At the PBEsol at r²SCAN's lattice level, Ti on Mg's site next to interstitial H in MgO (Fm-3m) (charge -1, C3v symmetry, local vibrational mode: the 2nd highest of 2, 2-fold degenerate) shows a ν_harm of 1568 cm⁻¹.
According to r²SCAN ΔSCF on r²SCAN+rVV10 geometries, a surface Hf atom (bonded to 6 O, and to F of the adsorbate; 1.8 Å below the adsorbate-free surface's top heavy atom) beside intact adsorbed CH3F on monoclinic HfO2(-111) hydroxylated to 2.3 bridged and 2.3 terminal OH groups/nm² (at a coverage of 0.76/nm²) (remark: its lab check passed, but had no case like this; its calibration, in a metal, may not carry over; less sure for a transition metal in a compound) has an EB(Hf 4f7/2) (adsorbate-free surface E_vac = 0, calibrated to one experimental line) of 21.59 eV.
At the transition-state theory with Eckart tunneling on PBE0-D3(BJ)//ωB97X-D3(BJ) level, the bimolecular oxidative-addition reaction between Co(CO)2(NO)(g) and HBr(g) producing CoHBr(CO)2(NO)(g) (remark: the same calculation in ωB97M-V missed its lab check on rates; spin-contaminated; overstated, as the saddle lies below the reactants; may be far slower at low pressure) shows a log₁₀[k∞(100 °C)/(cm³ molec⁻¹ s⁻¹)] of -11.5, a log₁₀[k∞(200 °C)/(cm³ molec⁻¹ s⁻¹)] of -11.9, a log₁₀[k∞(300 °C)/(cm³ molec⁻¹ s⁻¹)] of -12.1 and a log₁₀[k∞(400 °C)/(cm³ molec⁻¹ s⁻¹)] of -12.3.
At the optB86b-vdW on r²SCAN geometries level, Cu impurity in Mo3Al (Pm-3n) (Δμi ≤ 0 and vacancy E_f ≥ 0 as the only bounds on the rich limits, no limits from other compounds) (remark: the same calculation in r2SCAN missed its lab check; this route is in doubt) shows an activation energy for Mo-vacancy-mediated diffusion at equilibrium under Mo-rich conditions, referenced to the most stable site of 6.82 eV and an equilibrium activation energy for diffusion by the Mo vacancy mechanism, relative to its most stable site (Al-rich limit) of 5.31 eV.
According to r²SCAN on HSE06 geometries, Nb replacing Si (NbSi) in 4H-silicon carbide (P63mc) (4H polytype, charge -1, spin 1, on the quasi-cubic site of Si, about C3v symmetry, nucleus: Si with 4 C at 1.84 to 1.92 Å, 2.9 Å from the atom with the most spin, mean of 3 alike) has a Voronoi atomic spin population ρ of 0.037 electrons.
At the r²SCAN+rVV10 level, the band of the O-H stretch of hydrogen-bonded OH bonded to Si (one mode per cell) at the reacting site before the step Zn-O-H* + Hf(NMe2)4 → Zn-O-Hf(NMe2)3* + HNMe2 (earlier: ZnMe2 binds at O-H and loses Me as CH4, then H2O replaces the grafted group's Me with OH, releasing CH4) on low-cristobalite SiO2(101) (single-silanol coverage: 4.9 nm⁻²) (cell area 1.6 nm²) shows a mean bond length ⟨r⟩ of the stretching bonds of 1.002 angstrom, a bond-projected interatomic force constant in Cartesian coordinates of 32.2 eV/Å² and a H···O H-bond distance of 1.62 angstrom.
According to ωB97M-V/SMD//B3LYP-D4, the aqueous cleavage of the Al-N bond of AlCl2(H2O)-NHAl(OH)2(H2O) (a cluster model of AlN) by HF (3 further explicit waters, etchant at 1 mol/L, a path on which the metal first binds the new group) (remark: this method missed its lab check; includes the metal's uptake of water; the metal may hold too few waters; forms with a further bridge, which can be much lower, were left out) has an electronic energy of the reactant complex relative to the isolated reactants of -91.1 kJ mol⁻¹, an Eel(TS1) − Eel(separated reactants) for Al–F bond formation with H transfer of -51.1 kJ mol⁻¹, an electronic energy change from separated reactants to the intermediate in which the metal has gained a ligand other than water and the bond is still intact of -131.7 kJ mol⁻¹, a relative electronic energy of TS2 (Al-N scission, separated reactants as zero) of -54.8 kJ mol⁻¹ and a relative electronic energy of the product complex (separated reactants set to zero) of -183.5 kJ mol⁻¹.
According to LDA, P/Li co-substituted rutile TiO2 (3 P and 1 Li per 16 f.u., each replacing one Ti) (lowest-energy configuration found, relaxed to zero stress, space group P1, parent rutile axes with a ≤ b) (remark: the same calculation in r2SCAN+rVV10 missed its lab check; the rutile cell can't hold a distortion that may lower it; the cell is polar, so this may be a frozen ferroelectric's response; undoped rutile TiO2 comes out much too soft) has a soft-mode frequency along the a axis of 85 cm⁻¹, a soft-mode frequency (E ∥ b) of 85 cm⁻¹, a c-axis soft-mode frequency of 241 cm⁻¹, a soft-mode fraction of the ionic dielectric constant along a of 0.19, a b-axis soft-mode contribution normalized to the b-axis ionic dielectric constant of 0.24 and a relative contribution of the soft mode to the lattice dielectric constant along c of 0.09.
According to LAK + Landauer transport, the Σ17 (530)[001] symmetric tilt boundary in bcc molybdenum containing silver impurities (substitutional at Mo site, 1.15 solute atoms/nm²) (remark: the same calculation in r2SCAN missed its lab check on pure metals' clean boundaries; may not be converged) has a change in specific resistance relative to the clean grain boundary of -0.025 fΩ m², a specific resistance of 0.911 fΩ m², an average reflection probability R of 51.3 % and a Landauer conductance per unit cross-sectional area of 0.5628 ×10¹⁵ S/m².
According to r²SCAN, Ag interstitial in hydrogenated amorphous silicon nitride (a-SiN:H, 20 at.% H) (charge state 0, averaged over the lowest-energy site in each cell) (remark: this method missed its lab check; the glass is a bond-switching model) has a NN distance around Ag of 2.34 angstrom.
At the RPBE on rescaled r²SCAN geometries level, P bound to the Ni vacancy in Ni3Si (trinickel silicide) (Pm-3m) (remark: not checked against measurements; the small cell strains the interstitial, raising its energy) shows a base-10 logarithm of the number of vacancies per host atom needed to bind half of the phosphorus atoms at 100 °C of -47.3, a base-10 logarithm of the number of vacancies per host atom needed to bind half of the phosphorus atoms at 400 °C of -26.5 and a base-10 logarithm of the number of vacancies per host atom needed to bind half of the phosphorus atoms at 800 °C of -16.8.
At the RPBE ΔSCF on r²SCAN+rVV10 geometries level, a surface Ru atom (bonded to 9 Ru, and to O of the adsorbate; 1.1 Å below the adsorbate-free surface's top heavy atom) beside intact adsorbed WOCl4 on Ru(0001) slab with an ordered (2×2) overlayer of O adatoms in threefold hcp positions (¼ monolayer) (at a coverage of 0.99/nm²) (remark: its lab check passed, but had no case like this; at best metastable, as a reacted form is lower) shows a Ru 3d5/2 core-level binding energy (CLBE, Fermi-level reference, aligned to one measured peak) of 279.68 eV and a ΔEB(Ru 3d5/2) relative to the substrate line of -0.32 eV.
According to optB88-vdW//rev-vdW-DF2, the reaction Ru(dmbd)(CO)* → Ru(CO)* + dmbd* on Al/Ru-terminated RuAl(110) (dmbd: 2,3-dimethylbutadiene) (remark: this method puts whole depositions too far uphill) has a reaction energy E_rxn, non-interacting separate adsorbates of 0.53 eV.
At the rev-vdW-DF2//r²SCAN+rVV10 level, the ligand transfer F* + BBr3 → Br* + BFBr2, which hands Br to a top In atom (originally bonded to 6 F) on InF3(01-12) (1.17 nm² cell) (remark: not checked against measurements) shows a ΔE of the deepest bound state found vs. the separated reactants of -2.46 eV and a ΔE (most strongly bound state found → separated products) of 1.29 eV.
At the LC-ωPBE-D3(BJ)/SMD//B3LYP-D4 with no outer waters and a literature proton hydration energy level, the aqueous protolytic equilibrium [Bi(C2HO4)(H2O)6]²⁺ ⇄ [Bi(C2O4)(H2O)6]⁺ + H⁺ (ligand, in any protonation state: oxalate) (remark: the same calculation in ωB97M-V/SMD missed its lab check; the method's mean absolute error on like measurements is 4.1 log units) shows an acid dissociation constant (pKa) at 25 °C of -3.6.
According to HSE06, Ta replacing Si (TaSi) in zinc-blende SiGe (F-43m) (an ordered alloy, charge 0, spin 1/2, about D2d symmetry, nucleus: Si with 4 Ge at 2.39 to 2.40 Å, 7.87 Å from the atom with the most spin, mean of 8 alike) (remark: the isotropic part lacks core polarization) has a weakest principal silicon-29 hyperfine coupling of -1.30 MHz, an intermediate-magnitude principal value of the ²⁹Si hyperfine tensor of -1.50 MHz and a largest-magnitude principal value of the ²⁹Si hyperfine tensor of -1.64 MHz.
According to r²SCAN on HSE06 geometries, a pair made of a Ga vacancy and S replacing N (VGa–SN) in wurtzite gallium(III) nitride (P63mc) (charge +1, spin 3/2, about C3v symmetry, nucleus: S with 3 Ga at 2.29 Å, part of the defect, 3.04 Å from the atom with the most spin) (remark: the ground state is unsure) has a ³³S NQCC of -0.66 MHz and a Voronoi atomic spin population ρ of 0.117 electrons.
According to PW6B95-D3(BJ)//ωB97X-D3(BJ), the gas-phase ligand exchange SiH3N(CH3)2 + SiF4 → SiH2FN(CH3)2 + SiHF3 (remark: not checked against measurements) has a Δ‡H at 298 K (singlet PES, referenced to separated reactants) of 120.0 kJ mol⁻¹.
According to RPBE//r²SCAN+rVV10, the reaction In* + 3 F* + 2 THF(g) → In vacancy + InF3(THF)2(g) at a top In atom (originally bonded to 3 O and 3 F) on fluorinated bixbyite In2O3(111), F areal density 3.4 × 10¹⁴ cm⁻² (1.78 nm² surface cell) (remark: not checked against measurements) has an overall energy of reaction per atom etched of 2.65 eV.
According to r²SCAN, Ir migration by the vacancy mechanism in Mo3Si (Pm-3n) (on Mo's site, paired with a vacancy of Mo) has a q_Bader(Ir) at the transition state of -1.20 e, a m_Ir at the TS of 0 μB, a relaxation volume at the saddle point of -3.0 Å3, a closest Ir-Si contact in the saddle-point configuration of 2.47 angstrom and a closest Ir-Mo contact in the saddle-point configuration of 2.58 angstrom.
According to HSE06 ΔSCF, a Ge atom (bonded to 1 Si at 2.40 Å and 2 Ge at 2.46 to 2.51 Å; 3.5 Å from the defect's centre; 3.2 Å into the Si0.5Ge0.5 from the interface) at a Ge vacancy (charge -2; 0.7 Å into the Si0.5Ge0.5 from the interface) in a stack of pseudomorphic Si0.5Ge0.5/Si(001) (remark: atoms' shifts narrowly missed their lab check; one small model of the interface) has a Ge 2p core-level shift relative to the mean binding energy inside defect-free Si0.5Ge0.5 of -0.95 eV.
According to HISS, In on Si's site near the interface of pseudomorphic Si0.75Ge0.25 on Si(001) (2.1 Å into the Si0.75Ge0.25 from interface 1, at a site bonded to 4 Si) (remark: one site in one model; shallow levels aren't counted) has a q (E_VBM ≤ EF ≤ E_CBM, Si0.75Ge0.25) of -1 e.
According to HISS, H interstitial near the amorphous ZrO2/amorphous Al2O3 interface (1.4 Å deep in the amorphous Al2O3 measured from interface #2, number of bonds: 1 to O for charge +1 e, 1 to Zr for charge -1 e) (remark: one site in one model; a metastable level in HSE06; the H stays a proton, with its electrons on the stack's own atoms; the same calculation in HSE06 missed its lab check) has a trap energy ET − EV for the 0/-1 transition, with respect to the a-ZrO2 valence band of 3.87 eV.
At the PBEsol ΔSCF on r²SCAN geometries level, an Al atom (bonded to 4 O at 1.70 to 1.79 Å; bonded to the added O; 2.8 Å into the amorphous Al2O3 from the electrode's outer plane) at interstitial O (1.7 Å into the amorphous Al2O3 from the electrode's outer plane) in a stack of amorphous Al2O3 film with TiN(001) top and bottom electrodes and 5.2 × 10¹⁴ cm⁻² of extra oxygen (remark: atoms' shifts narrowly missed their lab check; one small model of the interface; the stack has a lower, rebuilt form; includes a wider rearrangement of the stack; atoms move off their sites; the frozen core made Al's shifts 12% off in test molecules) shows a ΔEB(Al 2p) relative to the same atom in the defect-free system of -0.85 eV, an Al 2p core-level shift in the initial-state approximation, with respect to the same atom in the absence of the defect of -0.76 eV and a final-state (screening) contribution to the Al 2p binding energy shift relative to the same atom in the defect-free structure of -0.09 eV.
According to PBE0-D3(BJ)/SMD//B3LYP-D4, the aqueous oxidation of the Si-Si bond of Si(OSiH3)(SiH3)(OH)-SiH3 (a cluster model of silicon with oxygen) by peracetic acid (1 M etchant, +3 explicit H2O, multi-step oxidation) (remark: this method missed its lab check) has a G_rel of the intermediate (adduct, 25 °C, separated reactants as reference) of 61.7 kJ mol⁻¹ and a G_rel of TS2 (Si–O formation, Si–Si and O–O scission, 25 °C, zero at isolated reactants) of 71.2 kJ mol⁻¹.
At the HSE06 level, an O vacancy with added SH near the interface of amorphous SiO2 on amorphous InGaZnO4 (1.3 Å into the a-InGaZnO4 from interface 1) (remark: one site in one model; the passivant doesn't stay bonded at the defect; this method missed its lab check) shows an isotropic 33S hyperfine parameter at the most spin-polarized atom in charge state +2 of 23.7 MHz.
According to PBEsol on HSE06 geometries, a pair made of an O vacancy and La replacing Hf (VO–LaHf) in HfZrO4 (HZO) (Pc) (polar orthorhombic phase, Hf and Zr in alternate (001) planes, charge +2, spin 1/2, on the O site with 2 Hf and 1 Zr at a mean 2.11 Å, about C1 symmetry, nucleus: O with 1 Hf at 2.01 Å, 1 Zr at 2.15 Å and 1 La at 2.46 Å, 2.33 Å from the atom with the most spin) (remark: the defect's images may have set the spin's place) has a ¹⁷O A_iso of -24.9 MHz, a uniaxial hyperfine constant b of the oxygen-17 nucleus (A∥ = a + 2b) of -46.6 MHz, a quadrupolar coupling constant χ of oxygen-17 of -4.53 MHz and a Voronoi atomic spin population ρ of 0.302 electrons.
At the r²SCAN+rVV10 level, the (010) surface of β (C2/m) Ga2O3 (with water at a chemical potential of -1.0 eV from a free molecule's energy at 0 K, lowest termination found) (remark: not checked against measurements) shows a H2O surface density of 5.8 H2O per nm².
According to r²SCAN, Al substituting for Ti at the Σ5 (210)[001] symmetric tilt grain boundary in rock-salt TiN (energetically preferred site, 0.80 nm² of boundary area per solute atom) has a solute-to-nearest-N distance for the Al solute of 1.90 angstrom, a Bader charge of the Al solute of 2.51 e and a V_Voronoi of the Al solute of 10.5 Å3.
At the finite-field PBEsol level, those unreacted O-H bonds that were held in place (5 per cell) around the step O-H* + SiH3(NiPr2) → O-SiH3* + HNiPr2 on amorphous InGaZnO4 surface model (OH coverage = 6.9 nm⁻²) (cell area 1.2 nm²) (remark: not checked against measurements; one small patch, and a learned potential made the glass; each bond is taken as a local mode) shows a total IR absorption intensity of these bonds' stretches in the step's initial state (E-field along the surface normal) of 70 km/mol.
At the one-shot HSE06 on r²SCAN+rVV10 orbitals and geometries level, a free-standing (110) film of 6 cation layers cut from rutile (P42/mnm) GeO2 (2×1 cell, bare, doped with 2 N for O and 1 O vacancy per 36 Å² cell, dopants in the middle layers) (remark: not checked against measurements; the k-mesh can miss a band edge) shows an average ionization potential of the two surfaces of 8.82 eV, a mean of the top- and bottom-surface EAs of 5.88 eV and a theoretical band gap (counting any surface states) of 2.9 eV.
According to LDA on r²SCAN+rVV10 geometries, a shorted capacitor of tetragonal (P4mm) PbZr0.5Ti0.5O3 (001) between TiC(001) electrodes (17 cation planes thick, ending in PbO, ordered alloy, rock-salt TiC strained to fit the film, abrupt single-domain model) (remark: the same calculation in r2SCAN+rVV10 missed its lab check; the electrode is strained by up to 7.7%; a band edge is near the Fermi level in r2SCAN+rVV10, so carriers may spill into the film; includes any change in the interface's bonding) has an electron barrier with polarization pointing away from the electrode minus that with it pointing toward the electrode of 1.29 eV.